alpha-quartz SiO2, boron dopant on a silicon site next to a germanium dopant on a silicon site (B_Si–Ge_Si), charge +1, spin 1, about C1 symmetry, nucleus: O with 1 B at 1.41 Å and 1 Si at 1.66 Å, 2.2 Å from the atom with the most spin / DD-PBE0 on HSE06 geometries (remark: HSE06, which gave the structure, may spread the hole too far) / ¹⁷O Fermi contact term: -31.6 MHz / electron–nuclear dipolar coupling constant T for ¹⁷O (A∥ = A_iso + 2T): -23.0 MHz / quadrupolar coupling constant χ of oxygen-17: 5.79 MHz / integrated spin magnetization in the atom's Voronoi volume: 0.282 electrons
rutile TiO2, copper dopant on a titanium site (Cu_Ti), charge 0, spin 3/2, about C1 symmetry, nucleus: O with 1 Cu at 1.97 Å and 2 Ti at 2.14 to 2.17 Å, 1.97 Å from the atom with the most spin / PBEsol on HSE06 geometries (remark: a lower, rearranged state exists) / ¹⁷O Fermi contact term: -17.3 MHz / electron–nuclear dipolar coupling constant T for ¹⁷O (A∥ = A_iso + 2T): -18.9 MHz / quadrupolar coupling constant χ of oxygen-17: -4.37 MHz / integrated spin magnetization in the atom's Voronoi volume: 0.757 electrons
argutite (GeO2), copper dopant on a germanium site (Cu_Ge), charge -1, spin 1, about D2h symmetry, nucleus: O with 3 Ge at 1.87 to 1.91 Å, 4.43 Å from the atom with the most spin, mean of 8 alike / PBEsol on HSE06 geometries / ¹⁷O Fermi contact term: -1.04 MHz / electron–nuclear dipolar coupling constant T for ¹⁷O (A∥ = A_iso + 2T): -0.96 MHz / quadrupolar coupling constant χ of oxygen-17: 7.86 MHz / integrated spin magnetization in the atom's Voronoi volume: 0.010 electrons
baddeleyite-type HfO2, carbon dopant on an oxygen site next to a silicon dopant on a hafnium site (C_O–Si_Hf), charge +1, spin 1/2, on the O site with 4 Hf at a mean 2.20 Å, about C1 symmetry, nucleus: O with 1 C at 1.44 Å and 3 Hf at 2.12 to 2.37 Å, 1.44 Å from the atom with the most spin / HSE06 hybrid DFT (remark: this charge is never the stable one) / ¹⁷O Fermi contact term: -13.5 MHz / electron–nuclear dipolar coupling constant T for ¹⁷O (A∥ = A_iso + 2T): -19.0 MHz / quadrupolar coupling constant χ of oxygen-17: -7.32 MHz / asymmetry parameter of the electric-field-gradient (EFG) tensor: 0.35 / integrated spin magnetization in the atom's Voronoi volume: 0.106 electrons / s-orbital spin population in the atom's PAW sphere: 0.002 electrons
4H-SiC (P63mc), O on C's site next to a vacancy of C, 4H polytype, charge -1, spin 1/2, on the hexagonal site of C and the quasi-cubic site of C, about Cs symmetry, nucleus: O with 3 Si at 1.81 to 1.85 Å, part of the defect, 2.83 Å from the atom with the most spin / r2SCAN on HSE06 geometries (remark: in a test radical the isotropic part was over 25% off the all-electron value) / ¹⁷O Fermi contact term: -71.6 MHz / electron–nuclear dipolar coupling constant T for ¹⁷O (A∥ = A_iso + 2T): -1.52 MHz
hexagonal La2O3, vacant oxygen site next to hydrogen in an interstitial position (Va_O–H_i), charge -2, spin 3/2, on the O site with 4 La at a mean 2.39 Å, about C3v symmetry, nucleus: O with 4 La at 2.34 to 2.44 Å, 4.62 Å from the atom with the most spin, mean of 3 alike / HSE06 hybrid DFT (remark: the ground state is unsure) / ¹⁷O Fermi contact term: -0.56 MHz / electron–nuclear dipolar coupling constant T for ¹⁷O (A∥ = A_iso + 2T): -0.59 MHz / quadrupolar coupling constant χ of oxygen-17: -0.63 MHz / asymmetry parameter of the electric-field-gradient (EFG) tensor: 0.79 / integrated spin magnetization in the atom's Voronoi volume: 0.030 electrons / p-orbital spin population in the atom's PAW sphere: 0.008 electrons
hafnon (HfSiO4), vacant oxygen site (Va_O), charge -1, spin 1/2, about Cs symmetry, nucleus: O with 1 Si at 1.59 Å and 2 Hf at 2.02 to 2.76 Å, 2.76 Å from the atom with the most spin / DD-PBE0 on HSE06 geometries (remark: this charge is never the stable one) / ¹⁷O Fermi contact term: -13.1 MHz / electron–nuclear dipolar coupling constant T for ¹⁷O (A∥ = A_iso + 2T): -1.72 MHz / quadrupolar coupling constant χ of oxygen-17: -3.38 MHz / integrated spin magnetization in the atom's Voronoi volume: 0.017 electrons
monoclinic ZrO2, hydrogen in an interstitial position (H_i), charge 0, spin 1/2, about C1 symmetry, nucleus: O with 4 Zr at 2.15 to 2.29 Å, 2.15 Å from the atom with the most spin / DD-PBE0 on HSE06 geometries (remark: this charge is never the stable one) / ¹⁷O Fermi contact term: 0.68 MHz / electron–nuclear dipolar coupling constant T for ¹⁷O (A∥ = A_iso + 2T): -6.47 MHz / integrated spin magnetization in the atom's Voronoi volume: 0.074 electrons